Computed values

r²SCAN+SOC run on Ag5Cu3 (I4mm), (100) surface, 7.9 Å film (remark: doubtful: it includes the strain energy of another functional's geometry) finished: surface energy per unit area = 1.15 J/m2